Computed values

At the DFT-LDA level, a freestanding sheet of NbTa3S8 (remark: doubtful: it includes the strain energy of another functional's geometry) shows an energy of mixing from TaS2 and NbS2 as such sheets of -1.652 meV/atom.

According to SevenNet-l3i5 (machine-learned potential), a freestanding sheet of NbTaS4 (remark: doubtful: the cell and its end members may not have kept one structure) has an energy of mixing from TaS2 and NbS2 as such sheets of -2.703 meV/atom.